Computed values

Within HSE06 on r2SCAN+rVV10 geometries, polar orthorhombic (Pca21) HfO2 with Ni on 6.25% of the cation sites and compensating vacancies on 3.12% of the O sites (stress-free, one quasi-random Hf30Ni2O62 cell) (remark: not checked against measurements) is found to have a calculated band gap (counting any defect levels) of 4.5 eV. An N atom (in C4H12HfN2; bonded to 2 C and Hf, and to Zn of the surface; one of 2 alike) of the adsorbed product of the step Hf(NMe2)3* → Hf(NMe2)2* + NMe2* (earlier: Hf(NMe2)4 dissociates at its bond to NMe2) on bare w-ZnO(10-10) (coverage 0.75 per nm²) was studied in PBEsol ΔSCF on r2SCAN+rVV10 geometries (remark: not checked against measurements; the product may have lower forms), where its N 1s core-level shift with respect to N bound to 2 C and Hf in gas-phase Hf(NMe2)4 equals 0.38 eV. the gas-phase ion-pair formation e⁻ + SiEt3Cl → SiEt3⁺ + Cl⁻ + e⁻ was studied in PBE0-D3(BJ)//ωB97X-D3(BJ) (remark: not checked against measurements), where its thermodynamic energy threshold E_thr at 0 K equals 7.46 eV. the aqueous cleavage of the Si-N bond of Si(NH2)3-NHSiH3 (a cluster model of silicon nitride) by H3PO4 with H3O⁺ (3 further explicit waters, etchant at 1 mol/L, its parts already together, associative path) was studied in ωB97M-V/SMD//B3LYP-D4 (remark: this method missed its lab check; probably overstates the barrier, as another protonated group would leave first; ωB97M-V's Si-N barriers are far below those from measured etch rates), where its in vacuo electronic energy contribution to the free energy of activation at 25 °C equals 30.5 kJ mol⁻¹, its continuum solvation correction ΔΔG_solv to the free-energy barrier at 25 °C equals 22.8 kJ mol⁻¹, its zero-point correction to the Gibbs free energy barrier at 25 °C equals -8.9 kJ mol⁻¹, its thermal enthalpy contribution to ΔG‡ at 25 °C equals 0.3 kJ mol⁻¹ and its entropy term (-TΔS) of the free energy barrier at 25 °C equals -2.6 kJ mol⁻¹. B2 RuSi (averaged over orientations, single crystal with fully diffuse surfaces) was studied in RPBE + a Boltzmann size-effect model (remark: not checked against measurements; its bulk resistivity comes from a calculation that missed its lab check), where its thin-film resistivity at 295 K and 5 nm thickness equals 18.7 μΩ·cm, its thin-film resistivity at 295 K and 10 nm thickness equals 12.5 μΩ·cm, its thin-film resistivity at 295 K and 20 nm thickness equals 8.92 μΩ·cm and its thin-film resistivity at 295 K and 50 nm thickness equals 6.46 μΩ·cm. H2S on an initially clean, non-crystalline Al2O3 surface (coverage 0.90 per nm², reacted: split into SH (on Al) and H (on O), 1 S-H bond opened) was studied in ωB97M-V//r2SCAN+rVV10 (remark: not checked against measurements; one small patch, and a learned potential made the glass; other products may be lower), where its energy change on reactive adsorption of the gas-phase molecule (negative if exothermic) equals -1.72 eV. A Hf atom (bonded to 5 O at 1.94 to 2.22 Å; 6.9 Å into the amorphous HfSiO4 from the interface) in a stack of HfSiO4 on Si(001) was studied in PBEsol ΔSCF on HSE06 geometries (remark: atoms' shifts narrowly missed their lab check; one small model of the interface; a final state kept from drawing electrons into an empty level; the frozen core made Hf's shifts 21% too large in test molecules), where its Hf 4f core-level shift with respect to the mean binding energy in the a-HfSiO4 interior equals 0.08 eV, its Hf 4f binding-energy shift in the initial-state approximation, referenced to the mean line inside the amorphous HfSiO4 layer equals -0.11 eV and its Hf 4f final-state shift vs. the mean BE inside the a-HfSiO4 layer equals 0.19 eV. Within r2SCAN with semicore states, an In atom (bonded to 5 O at 2.13 to 2.24 Å) in amorphous In-Ga oxide (In:Ga = 3:1) (defect-free, quenched sample 4) (remark: such values missed their lab check, which had only other elements; a learned potential made the glass) is found to have a quadrupole coupling constant C_Q of ¹¹⁵In of 238 MHz. H interstitial in amorphous In-Zn-O (In:Zn = 1:3) (mean over samples) was studied in r2SCAN + transition-state theory (remark: a learned potential made the glass; the activation energy is too high, to judge by measurements), where its diffusion activation energy of the defect (charge state +1, 100–400 °C) equals 1.30 eV. the gas-phase oxidative addition of HI to Mo(CO)5 to form MoHI(CO)5 was studied in CCSD(T)//ωB97X-D3(BJ) (remark: the same calculation in ωB97M-V missed its lab check on activation energies; part of the path wasn't followed, so the barrier may be higher; one step's saddle wasn't found in DFT; its basis overbinds saddles with such heavy atoms, so the barrier is probably too low), where its H(TS) − ΣH(isolated starting reactants) at 298 K for step 2 of 2 on the singlet path equals -81.3 kJ mol⁻¹. Within HSE06-D3(BJ)//r2SCAN+rVV10, the reaction SiH2(g) + H* → SiH3* (insertion in a surface bond) at a surface Si atom that is rebonded to a step on Si(001)-(2×1)-H surface with SB steps (rebonded) (4.73 nm² cell) (remark: not checked against measurements; a structure isn't fully relaxed) is found to have a product energy referenced to the separated reactants of -3.03 eV. Within r2SCAN, interstitial H in amorphous In-Ga-Zn oxide (In:Ga:Zn = 1:4:1) (charge -1, as a hydroxyl whose O is bonded to Ga at 1.87 Å, In at 2.37 Å, with the next O 2.38 Å from H) (remark: a learned potential made the glass; this method's wavenumbers just missed their lab check) is found to have a harmonic ν(O-H) of 3685 cm⁻¹, an O-H bond length of 0.970 Å and a net charge on H by Bader partitioning of 0.61 e. Within r2SCAN+rVV10, 3-atom platinum cluster on the (111) surface of aluminum (lowest heaped or upright form) is found to have a shortest intracluster Pt–Pt distance of 2.51 Å, a minimum distance to surface Al atoms of 2.35 Å, a Hirshfeld-partitioned net spin moment on the supported cluster of 0.0 μ_B and a cluster adhesion energy referenced to the unrelaxed gas-phase cluster in its supported shape (positive means bound) of 10.15 eV. the gas-phase reaction Hf(NHtBu)(OMe)3 → Hf(NH2)(OMe)3 + Me2C=CH2 was studied in transition-state theory on PBE0-D3(BJ) (remark: not checked against measurements), where its log10 of the high-pressure-limit unimolecular rate constant k∞ in s⁻¹ at 200 °C equals -18.0, its log10 of the high-pressure-limit unimolecular rate constant k∞ in s⁻¹ at 300 °C equals -12.5 and its log10 of the high-pressure-limit unimolecular rate constant k∞ in s⁻¹ at 400 °C equals -8.6. Within r2SCAN, the C_N substitutional defect in the TiN(001)/m-HfO2(010)/TiN(001) heterostructure with 3.7 O/nm² in excess (in the electrode's outer plane at interface 1, at a site bonded to 5 Ti, 9.4×10¹³ per cm²) (remark: one site in one model; only its sign was checked against measurements) is found to have a ΔΦ_e, positive for increasing effective work function of 0.00 eV. Within r2SCAN, O_Ge in alpha-Ge (at the measured lattice, charge 0, C2v symmetry, local vibrational mode: the 2nd highest of 2) (remark: a nearby empty level may soften the modes too much; less sure, as it changed much in a smaller cell) is found to have a vibrational frequency in the harmonic approximation of 312 cm⁻¹ and an ω_harm (¹⁶O→¹⁸O at defect O) of 306 cm⁻¹.